{"formula": "TaNbP₂", "sg": "Pc, monoclinic", "case": "Pc configuration, 38% heteroatomic pairs", "xc": "DFT (LDA)", "remark": "doubtful: it includes the strain energy of another functional's geometry", "E_f [eV per atom]": -1.1}
{"formula": "SrHgBr₃", "sg": "R3c, rhombohedral", "xc": "PET-MAD-S 1.6 (machine-learned potential)", "E_f [eV per atom]": -1.6}
{"formula": "Cd₄STe₃", "sg": "Pmm2, orthorhombic", "xc": "DFT-PBEsol", "E_f [eV per atom]": -0.4}
{"formula": "PbSn₄S₅", "sg": "I4/mmm, tetragonal", "xc": "DFT-PBE", "E_f [eV per atom]": -0.4}
{"formula": "WSe3", "sg": "P6/mmm", "xc": "revTPSS", "remark": "doubtful: it includes the strain energy of another functional's geometry", "E_f [eV per atom]": 0.2}
{"formula": "K₂Mn₃Ge₅O₁₄", "sg": "P1̄, triclinic", "xc": "PBE+U", "E_f [eV per atom]": -2.1}
{"formula": "VMnB", "sg": "Fmmm, orthorhombic", "xc": "DFT-PBE", "remark": "doubtful: it includes the strain energy of another functional's geometry", "E_f [eV per atom]": -0.5}
{"formula": "cubic perovskite barium titanium oxide", "case": "Pm-3m starting model", "xc": "SevenNet-0 (machine-learned potential)", "E_f [eV per atom]": -3.1, "experiment": "BaTiO3 (P4mm): formation enthalpy = -1659.8 kJ/mol, or -3.4405 eV/atom (298 K)"}